DFT results

* HfSnS2Se2 (P-3m1, no. 164), antimony atom occupying a tin lattice site, 1/4 substitution: HSE06+D3(BJ) calculated gap between filled and empty levels 0.000 eV
* ScTi5Co6 (Immm, no. 71), (001) surface, 12.6 Å thin film: DFT-PBEsol work function 4.3 eV
* LaOsGe3 (I4mm, no. 107), (100) surface, 13.2 Å thin film: DFT-r2SCAN mean distance to the nearest neighbour 2.569 Å, distance between the film's outermost nuclei 11.46 Å, shortest distance between two atoms 2.367 Å
* SrZr2Pt2 (I4/mmm), neutral Pt vacancy, 25-atom cell: DFT-HSE06 density of states within about 0.4 eV of the Fermi level 0.546 states/eV per atom
* Ti4W4C5 (R3m), Zr substituting for Ti (3-fold site), 1 in 8: DFT-HSE06 substitution energy 0.4 eV
* BaCuSn (P63/mmc), Au substituting for Cu, 1 in 8: BEEF-vdW density of states within about 0.4 eV of the Fermi level 0.714 states/eV per atom
* AuSnSb (F-43m), neutral Cu interstitial, 24-atom cell: DFT-HSE06 density of states within about 0.4 eV of the Fermi level 0.301 states/eV per atom
* RuNi3Si4 (R3, no. 146), neutral antisite nickel on the silicon sublattice (next to 5 Ni, 2 Ru and 6 Si), 32-atom host supercell, chemical potentials taken from the elemental phases: vdW-DF2 (remark: doubtful: it includes the strain energy of another functional's geometry) defect formation energy -1.0 eV